Calculations on single K atom on freestanding monolayer 1H-WSe<sub>2</sub> with one W and three adjacent Se atoms removed from the upper face with rev-vdW-DF2 on r²SCAN+rVV10 geometries (remark: not checked against measurements) yield an E<sub>a</sub> for penetration of the sheet from above, from the landing site of 2.39 eV and a penetration barrier from below, relative to the landing site of 2.36 eV.
Calculations on B2H6 adsorbed on α-quartz SiO2(0001) with 9.7 geminal silanols per nm² (coverage 0.70 per nm², intact) with RPBE-D3//r²SCAN+rVV10 (remark: the same calculation in r2SCAN+rVV10 missed its lab check) yield an adsorption energy, negative when adsorption is favourable of -0.21 eV.
Calculations on the second transition state in the aqueous oxidation of the Si-Ge bond of SiH(GeH3)F-GeH3 (a cluster model of SiGe) by peracetic acid (3 further explicit waters, etchant at 1 mol/L, multistep oxidation; at this point: Ge-O forms, Si-Ge breaks, O-O breaks and 2 H transfers) with ωB97M-V/SMD//B3LYP-D4 yield a Wiberg bond index of the Si–Ge bond to the leaving group of 0.72, an IAO atomic charge at the Si centre of 0.95 e and an IAO-derived partial atomic charge on the Ge being displaced of 0.20 e.
With r²SCAN ΔSCF on HSE06 geometries, we obtain for a Si atom (bonded to 1 N at 1.80 Å and 3 C at 1.91 to 1.95 Å; 1.3 Å into the 4H-SiC from the interface at the C face (000-1) of 4H-SiC) in a stack of nitrided SiO<sub>2</sub> on the (0001) and (000-1) faces of 4H-SiC (remark: atoms' shifts narrowly missed their lab check; one small model of the interface; the frozen core made Si's shifts 12% too large in test molecules) a Si 2p core-level shift with respect to the mean binding energy in the 4H-SiC interior of 0.66 eV.
With LAK on r²SCAN geometries, we obtain for an O atom (bonded to 2 In, 1 Ga and 1 Zn; 3.92 Å from the defect) at interstitial H (charge +1; as a hydroxyl; nearest metals Zn at 2.5 Å, In at 2.6 Å, In at 2.6 Å, In at 2.7 Å and Ga at 2.9 Å) in amorphous InGaZnO<sub>4</sub> with a low mass density of 5.53 g cm⁻³ (remark: such values missed their lab check; a learned potential made the glass) an electric quadrupole coupling constant C_Q of the O-17 nucleus of -3.08 MHz.
Calculations on K<sub>Si</sub> in 3C-CSi (F-43m) (q = +1, 2 unpaired spins) with PBEsol (partly with r²SCAN force constants) + T-matrix (remark: not checked against measurements; the defect's scattering is probably a little low; a weak resonance can come from the cell's size; leaves out scattering by the defect's spin or reorientation) yield a phonon-scattering resonance frequency f<sub>res</sub> of 3.1 THz.
With rev-vdW-DF2, we obtain for TaCl5 adsorbed on bare Co(0001) (coverage 1.19 per nm², intact) (remark: the same calculation in r2SCAN+rVV10 missed its lab check) an adsorption energy, negative when adsorption is favourable of -2.71 eV.
With rev-vdW-DF2, we obtain for BuPO3H2 adsorbed on Ru(0001), with a quarter layer of O in hcp hollows (2×2) (molecularly adsorbed at 0.57 per nm²) (remark: not checked against measurements) an adsorption energy, negative when adsorption is favourable of -1.95 eV.
Calculations on H<sub>i</sub>–N<sub>O</sub> in zircon-type HfO<sub>4</sub>Si (charge -1, spin 1/2, about C1 symmetry, nucleus: Si with 4 O at 1.61 to 1.63 Å, 3.68 Å from the atom with the most spin) with DD-PBE0 on HSE06 geometries (remark: this charge is never the stable one) yield a net spin within the atom's Voronoi cell of 0.009 electrons.
Calculations on a Zn atom (bonded to 5 O at 2.03 to 2.30 Å; 7.1 Å into the amorphous InGaZnO4 from the interface) in a stack of a-Al<sub>2</sub>O<sub>3</sub>-coated a-InGaZnO<sub>4</sub> with HSE06 (remark: one small model of the interface) yield a ground-state IAO charge of Zn of 1.52 e.
Calculations on the reaction SiH2Cl2(g) → SiH2Cl* + Cl* (dissociative adsorption) at the two atoms of one dimer (bare Ge and bare Ge) on Ge(001)-(2×1):Cl surface, apart from the reacting sites (surface supercell of 2.56 nm²) with transition-state theory on rev-vdW-DF2//r²SCAN+rVV10 (remark: r2SCAN+rVV10 missed its lab check on barriers) yield a log10 of the gas-surface reaction rate in s⁻¹ per free site at a reactant gas pressure of 1 Torr and 300 °C of -0.2, a log10 of the gas-surface reaction rate in s⁻¹ per free site at a reactant gas pressure of 1 Torr and 400 °C of 0.0, a log10 of the gas-surface reaction rate in s⁻¹ per free site at a reactant gas pressure of 1 Torr and 500 °C of 0.1, a common logarithm of the rate constant in s⁻¹ for the adsorbed reactant to cross the barrier at 300 °C of 5.8, a common logarithm of the rate constant in s⁻¹ for the adsorbed reactant to cross the barrier at 400 °C of 6.7 and a common logarithm of the rate constant in s⁻¹ for the adsorbed reactant to cross the barrier at 500 °C of 7.4.
With r²SCAN-D4//ωB97X-D3(BJ), we obtain for the gas-phase dissociative electron attachment e⁻ + (CF3)2C=CH2 → CF3C(CF2)CH2⁻ + F (parent molecule: hexafluoroisobutene) (remark: not checked against measurements) a thermodynamic threshold (T = 0 K) of 3.56 eV.
Calculations on the reaction O-H* + Hf(MeCp)2Me(OMe) → O-Hf(MeCp)2(OMe)* + CH4 (Hf(MeCp)2Me(OMe) = methoxo(methyl)bis(methylcyclopentadienyl)hafnium) on β-Si<sub>3</sub>N<sub>4</sub>(0001) surface with OH and NH densities of 6.0 and 6.0 nm⁻², respectively (1.50 nm² supercell, gas pressure 10 Pa) with transition-state theory on optB88-vdW//r²SCAN+rVV10 (remark: not checked against measurements; the slab has a lower form; with estimated vibrations) yield an activation energy from the local Arrhenius slope for gaseous product desorption at 250 °C of 0.20 eV and a log10(k<sub>des</sub>/s⁻¹) of the gaseous product at 250 °C of 10.6.
With transition-state theory on optB88-vdW//r²SCAN+rVV10 (no better than guessing on published processes), we obtain for the initial uptake of bis(ethylcyclopentadienyl)ruthenium after the inhibitor acetylacetone (enol) (100 Pa; a layer with a one-molecule gap in each cell wherever it stays) on bare ruthenium (0001) substrate compared with AlN(0001) whose uppermost Al sites are 75% NH<sub>2</sub>-capped and 25% NH<sub>3</sub>-capped (under 10 Pa of precursor) (remark: r2SCAN+rVV10 missed its lab check on sticking probabilities; first steps on ideal surfaces, not a film's selectivity; this approach missed its lab check on selectivity; uptake on AlN may be too low; uptake on Ru(0001) may be too high) a log10(R_Ru(0001)/R_AlN) for uptake at 150 °C of 32.3, a log10(R_Ru(0001)/R_AlN) for uptake at 250 °C of 26.4 and a log10(R_Ru(0001)/R_AlN) for uptake at 350 °C of 22.1.
Calculations on an F atom (bonded to 2 Al of the surface) of reacted SnF4 (split into F3HOSn (with OH from the slab, on O) and F (on Al)) on hydroxylated α-Al<sub>2</sub>O<sub>3</sub>(0001) termination with 15.3 μ-OH/nm² (θ = 0.73 nm⁻²) with r²SCAN ΔSCF on r²SCAN+rVV10 geometries (remark: its lab check passed, but had no case like this; other products may be lower) yield a F 1s binding energy (referenced to the vacuum level of the adsorbate-free surface, calibrated to one measured line) of 689.49 eV.
Calculations on a free-standing 3 nm thick (010) film of NiSi (Pnma) (18 atomic layers, 300 K, current along [001]) with RPBE on rescaled r²SCAN geometries (remark: not checked against measurements) yield a width-normalised Sharvin conductance G<sub>Sh</sub>/W of 15.5 G₀/nm, a ballistic conductance per unit cross-sectional area of 0.394 ×10¹⁵ S/m², a Sharvin conductance per unit area relative to the bulk value of 0.804 and a conductivity relative to bulk at the same constant relaxation time of 0.556.
Calculations on an In atom (bonded to 6 O; 3.94 Å from the defect) at interstitial H (charge +1; as a hydroxyl; nearest metals In at 2.6 Å, Zn at 2.6 Å, In at 2.7 Å, In at 3.1 Å and In at 3.2 Å) in amorphous oxide of In and Zn in the atomic ratio 2:1 with HSE06 on r²SCAN geometries (remark: such values missed their lab check, which had only other elements; a learned potential made the glass; includes a lasting rearrangement of the glass; the sign means little, as η is near 1) yield a ¹¹⁵In nuclear quadrupole coupling constant (C_Q) of -193 MHz.
With B3LYP-D4/C-PCM, we obtain for the first transition state in the aqueous oxidation of the Si-Si bond of Si(SiH3)2(OH)-SiH3 (a cluster model of silicon) by H2O2 with NH3 (3 further explicit waters, etchant at 1 mol/L, its parts already together, multistep oxidation; at this point: Si-O forms and H transfer) a Si–Si_LG distance (LG: leaving group) of 2.355 Å, a magnitude of the imaginary frequency ν‡ of 94 cm-1, a r(Si–O, forming) of 2.187 Å and an entering group–reaction centre–leaving group angle of 80 degrees.
Calculations on D022 Al3V (I4/mmm) (D022 structure) with r²SCAN + Boltzmann transport (remark: this method missed its lab check) yield a ρ<sub>a</sub>(295 K), phonon-limited of 37.6 micro-ohm cm, a ρ<sub>c</sub>(295 K), phonon-limited of 26.5 micro-ohm cm and an average electrical resistivity over crystal directions at 295 K, phonon scattering only of 33.0 micro-ohm cm.
Calculations on Cd on Al's site in L12 Al3Sc (Pm-3m) with RPBE (remark: not checked against measurements) yield a lowest eigenvalue of the elastic dipole tensor (positive for lattice expansion) of 2.7 eV, a median of the three elastic dipole tensor eigenvalues (positive when the crystal tends to expand) of 3.6 eV and a highest principal component of the elastic dipole tensor, P<sub>max</sub> (positive for expansion of the host) of 3.6 eV.
With r²SCAN+rVV10, we obtain for Sn:ZrO<sub>2</sub>, tetragonal P42/nmc, 6.25% cation-site substitution with 1.56% O-site vacancies that are not charge-compensated (fully relaxed, single Zr<sub>30</sub>Sn<sub>2</sub>O<sub>63</sub> SQS) (remark: not checked against measurements) a pseudocubic lattice parameter, shortest axis of 5.084 Å, a second-longest pseudocubic lattice parameter of 5.085 Å and a length of the longest pseudocubic cell edge of 5.219 Å.
With HSE06, we obtain for Ti substituting for Al in amorphous Al<sub>2</sub>O<sub>3</sub> sandwiched between Mo(110) electrodes (distance 2.6 Å to the electrode's outermost atomic plane, interface 1, bonds to 4 O, 8.9×10¹³ cm⁻²) (remark: one site in one model; another form of the defect shifts it differently; only its sign was checked against measurements) a ΔΦ<sub>B</sub>,n (> 0 when the effective work function increases) of -0.17 eV.
Calculations on Si0.5Ge0.5(100)-(2×1), with one H on each dimer atom, after adsorbing 4.9 HF per nm² (1.23 nm² cell) with r²SCAN+rVV10 (remark: a rebuilt layer, which a real surface needn't reach; from a provisional projection; one random arrangement of the alloy) yield an average ICOHP of the H-Si bonds for added H coordinated to 1 Si of -6.11 eV and an ICOBI_avg (H–Si) for added H with 1 H–Si bonds of 0.93.
Calculations on SiHCl(ads) → SiCl(ads) + H(ads) on Si-terminated C54-phase TiSi<sub>2</sub>(111) with r²SCAN+rVV10//rev-vdW-DF2 (remark: the same calculation in rev-vdW-DF2 missed its lab check) yield a forward barrier E<sub>a</sub>,fwd, referenced to the adsorbed reactant of 0.65 eV.
Calculations on Ru_4 cluster supported on a MoS<sub>2</sub> monolayer (lowest-energy geometry found, no chemical reaction with the support) with r²SCAN+rVV10 (remark: this method missed its lab check) yield a −E<sub>form</sub> per atom of the adsorbed cluster, relative to isolated adatoms (positive = stable) of 1.10 eV, a dissociation energy for loss of one atom as an isolated adatom of 1.90 eV, a ΔE per atom relative to bulk metal of 2.73 eV and a mean adsorption energy per atom relative to free atoms (positive = exothermic) of 3.94 eV.
Calculations on substitutional Al at the Ti site 5.1 Å below the Si/Ti-terminated Ti<sub>5</sub>Si<sub>3</sub>(0001) surface with RPBE on rescaled rev-vdW-DF2 geometries (remark: the same calculation in rev-vdW-DF2 missed its lab check on pure metals; run without spin, though it may be magnetic) yield a formation energy of substitutional Al on the Ti site (referenced to the elemental solids) of 1.27 eV.
Calculations on an O atom (bonded to 2 In and 1 Ga; to 1 In, 1 Ga and 1 Zn without the defect; 3.82 Å from the defect) at an O vacancy holding two H (charge 0; as two H on metals; the missing O was bonded to 2 In and 1 Ga; nearest metals Ga at 1.8 Å, In at 2.1 Å, Zn at 3.0 Å, In at 3.2 Å and Zn at 3.4 Å) in amorphous indium gallium zinc oxide with an atomic ratio of In:Ga:Zn = 5:1:6 with LAK on r²SCAN geometries (remark: such values missed their lab check; a learned potential made the glass; includes a lasting rearrangement of the glass) yield an electric quadrupole coupling constant C_Q of the O-17 nucleus of 5.18 MHz.
With r²SCAN+rVV10, we obtain for the initially bare (100) surface of MgO after replacing 2.8 O per nm² with 2 Br each (cell area 1.41 nm²) (remark: a rebuilt layer, which a real surface needn't reach) a number of back bonds broken in the simulation cell of 3.
Calculations on the gas-phase reaction VF4 + NH3 → VF3(NH2) + HF with r²SCAN-D4//PBE0-D3(BJ) (remark: not checked against measurements) yield a ΔH_298K for the reaction of 49.2 kJ/mol.
With PBE0-D4//rev-vdW-DF2, we obtain for solid Ir(C5Me5)(allyl)(C2F5) (C2F5 has SMILES F[C-](F)C(F)(F)F) (molecular crystal, space group P-1, 4 formula units per primitive cell) (remark: the same calculation in rev-vdW-DF2 missed its lab check on differences between like compounds) an electronic sublimation energy (no vibrational corrections) of 102.4 kJ/mol, an approximate solid-to-gas enthalpy change at 298 K (static energy change − 2RT) of 97.4 kJ/mol and a D4 dispersion contribution to the static sublimation energy of 101.2 kJ/mol.
Calculations on the recoil ejection of CuCl from the surface of initially clean Cu(111) with 4.6 Cl atoms added per nm² (kick along the outward normal to the group CuCl as a whole with ligands that it shared with its neighbours, which has 9 Cu-Cu and 2 Cl-Cu bonds to the surface and whose Cu lies 1.82 Å below the highest atom, 0.66 nm² cell at 0 K, one trajectory after a recoil of 5.135 eV) with r²SCAN molecular dynamics yield a Δz of CuCl at 182.85 fs of 3.50 Å.
With harmonic transition-state theory on r²SCAN+rVV10//rev-vdW-DF2, we obtain for SiI<sub>4</sub>* → SiI<sub>3</sub>* + I* on the Si-terminated CoSi<sub>2</sub>(111) surface (remark: the same calculation in rev-vdW-DF2 missed its lab check on barriers) a decadic logarithm of the forward rate coefficient in s⁻¹ at 200 °C of 10.4, a decadic logarithm of the forward rate coefficient in s⁻¹ at 300 °C of 10.8, a decadic logarithm of the forward rate coefficient in s⁻¹ at 400 °C of 11.1, a log10 of the backward rate constant in site⁻¹ s⁻¹ at 300 °C and unit coverages of -5.0 and a log10 of the reactive sticking probability at 300 °C of -0.6.